Calculated properties

## ZrCoGe2 (P4/nmm)
DFT (LDA) results
DOS within ~0.2 eV of EF: 0.541 states/eV per atom

## CdSc2Zr (P4/mmm)
hybrid DFT (HSE06) results
DOS within ~0.2 eV of EF: 0.533 states/eV per atom
mean magnitude of the group velocity on the Fermi surface: 3.890 10⁵ m/s

## Sc5Ag4Al (P4/mmm)
OFR2 results
remark: doubtful: the average over energy may be far from the value at the Fermi level itself, and can even change the other way
DOS within ~0.2 eV of EF: 0.686 states/eV per atom

## OsNi4 (Immm)
vdW-DF2 results
remark: doubtful: the average over energy may be far from the value at the Fermi level itself, and can even change the other way
DOS within ~0.2 eV of EF: 1.429 states/eV per atom

## MgCuZn2O4 (I-42m), pressurized to 4 GPa
DFT (r2SCAN) results
DOS within ~0.2 eV of EF: 0.588 states/eV per atom
spin polarisation near the Fermi level: -99.90 %
maximum atom-resolved spin moment: 0.602 μ_B

## V6Cu3Ag (Amm2), +1% biaxial strain in the (100) plane
DFT (r2SCAN) results
DOS within ~0.2 eV of EF: 0.775 states/eV per atom
energy difference ΔE with respect to the unstrained lattice: 2.331 meV atom⁻¹
direction-averaged in-plane stress σip (positive for tension): 2.838 GPa

## NbCuAl (Imma), on the lattice of ZrCuAl
hybrid DFT (HSE06) results
DOS within ~0.2 eV of EF: 0.456 states/eV per atom
isotropic shear modulus μ (Hill approximation): 68.38 GPa
Hill Young's modulus EH: 164.4 GPa
polycrystalline Poisson's ratio ν (Hill average): 0.203
aggregate compressional wave velocity VP: 5.444 km s⁻¹
transverse wave speed cT in a polycrystalline solid: 3.325 km s⁻¹

## NiRh7Pd2 (C2)
HISS results
DOS within ~0.2 eV of EF: 0.394 states/eV per atom
spin polarisation near the Fermi level: -63.05 %
maximum atom-resolved spin moment: 1.592 μ_B

## UNiSn5 (P4/mmm)
DFT (LDA) results
DOS within ~0.2 eV of EF: 1.421 states/eV per atom
spin polarisation near the Fermi level: 53.62 %
maximum atom-resolved spin moment: 1.849 μ_B

## CaMn2NP (Cmcm)
DFT-PBEsol results
DOS within ~0.2 eV of EF: 0.660 states/eV per atom
spin polarisation near the Fermi level: -19.13 %
maximum atom-resolved spin moment: 0.992 μ_B
magnetocrystalline anisotropy K per atom (K > 0 for an easy axis): -0.016 meV atom⁻¹
magnetocrystalline anisotropy energy per unit volume (positive values favor an easy axis): -0.204 MJ/m³
orbital magnetic moment of the most magnetic element: 0.025 μ_B

## Mg4PtPd2Ag (R-3m)
DFT (r2SCAN) results
DOS within ~0.2 eV of EF: 0.345 states/eV per atom

## Mo (P63/mmc)
r²SCAN-L results
DOS within ~0.2 eV of EF: 1.287 states/eV per atom
mean magnitude of the group velocity on the Fermi surface: 5.050 10⁵ m/s
total energy with respect to the body-centered cubic phase: 456.1 meV atom⁻¹

## Si2S3 (P-31m)
LDA+SOC results
DOS within ~0.2 eV of EF: 0.366 states/eV per atom

## ScMnAu2 (P4/mmm)
DFT (r2SCAN) results
remark: not the ground state
DOS within ~0.2 eV of EF: 0.602 states/eV per atom
mean magnitude of the group velocity on the Fermi surface: 5.946 10⁵ m/s
spin polarisation near the Fermi level: 2.48 %
maximum atom-resolved spin moment: 4.222 μ_B

## Sc2Au2Zn3 (C2/m), +2.4% biaxial strain in the (100) plane, other dimensions held
DFT (r2SCAN) results
DOS within ~0.2 eV of EF: 0.484 states/eV per atom
energy difference ΔE with respect to the unstrained lattice: 13.76 meV atom⁻¹
direction-averaged in-plane stress σip (positive for tension): 5.111 GPa

## MoFe8 (I4/mmm)
DFT-PBEsol results
DOS within ~0.2 eV of EF: 1.226 states/eV per atom
spin polarisation near the Fermi level: -3.92 %
maximum atom-resolved spin moment: 1.539 μ_B

## In3AlP4 (R-3m), ε_[0001] = -1.5%, uniaxial
OFR2 results
DOS within ~0.2 eV of EF: 0.474 states/eV per atom

## Mg5Pd4Ni (P4/mmm)
DFT (r2SCAN) results
remark: doubtful
DOS within ~0.2 eV of EF: 0.312 states/eV per atom

## In4Sb3Se (Cmmm)
hybrid DFT (HSE06) results
DOS within ~0.2 eV of EF: 0.399 states/eV per atom

## FeNb2Ga2 (P4/mbm)
rSCAN results
DOS within ~0.2 eV of EF: 0.451 states/eV per atom
spin polarisation near the Fermi level: -2.81 %
maximum atom-resolved spin moment: 2.842 μ_B

## Ru2NiAl (Fm-3m), -1% biaxial strain in the (001) plane
DFT (r2SCAN) results
DOS within ~0.2 eV of EF: 1.086 states/eV per atom
mean magnitude of the group velocity on the Fermi surface: 2.827 10⁵ m/s
energy difference ΔE with respect to the unstrained lattice: 2.164 meV atom⁻¹
direction-averaged in-plane stress σip (positive for tension): -2.522 GPa

## Y3Co (Cmcm), pressurized to 6 GPa
DFT (r2SCAN) results
DOS within ~0.2 eV of EF: 1.097 states/eV per atom

## K2NiF4-type Sr2MoO4, ε_[001] = -1%, uniaxial
DFT (r2SCAN) results
DOS within ~0.2 eV of EF: 0.359 states/eV per atom
energy difference ΔE with respect to the unstrained lattice: 1.059 meV atom⁻¹
σ (uniaxial, tension positive): -2.119 GPa

## hexagonal titanium diboride, ε_[11-20] = +3.6%, uniaxial
BLYP results
DOS within ~0.2 eV of EF: 0.151 states/eV per atom
mean magnitude of the group velocity on the Fermi surface: 4.132 10⁵ m/s
energy difference ΔE with respect to the unstrained lattice: 19.07 meV atom⁻¹
σ (uniaxial, tension positive): 18.95 GPa

## WNb5Al2 (P-4m2), keeping the WMo5Al2 lattice
DFT-PBEsol results
DOS within ~0.2 eV of EF: 1.155 states/eV per atom

## Zr3Nb3Ir2 (Pmm2), keeping the Ti3Nb3Ir2 lattice
DFT (r2SCAN) results
DOS within ~0.2 eV of EF: 0.703 states/eV per atom
isotropic shear modulus μ (Hill approximation): 91.22 GPa
Hill Young's modulus EH: 247.6 GPa
polycrystalline Poisson's ratio ν (Hill average): 0.357
aggregate compressional wave velocity VP: 5.867 km s⁻¹
transverse wave speed cT in a polycrystalline solid: 2.765 km s⁻¹

## HfTe (P4/nmm), (001)-plane biaxial strain: +1.2%
HISS results
DOS within ~0.2 eV of EF: 0.535 states/eV per atom
mean magnitude of the group velocity on the Fermi surface: 3.162 10⁵ m/s

## V4CrMn (P4/mmm), (100)-plane biaxial strain: -1.2%
DFT-PBEsol results
DOS within ~0.2 eV of EF: 0.840 states/eV per atom
energy difference ΔE with respect to the unstrained lattice: 4.616 meV atom⁻¹
direction-averaged in-plane stress σip (positive for tension): -5.087 GPa

## W3Au (Pm-3n)
v2-sregTM results
remark: doubtful
DOS within ~0.2 eV of EF: 0.633 states/eV per atom

## Sc4ZnCuGa2 (P4/mmm)
vdW-DF results
DOS within ~0.2 eV of EF: 0.799 states/eV per atom

## Mo2Co (I4/mcm), ε_[110] = -1.5%, uniaxial
hybrid DFT (HSE06) results
DOS within ~0.2 eV of EF: 0.738 states/eV per atom

## Co4Cu5Ni (P2/m), ε_[100] = +1.6%, uniaxial
DFT (LDA) results
DOS within ~0.2 eV of EF: 1.200 states/eV per atom
spin polarisation near the Fermi level: -66.20 %
maximum atom-resolved spin moment: 1.647 μ_B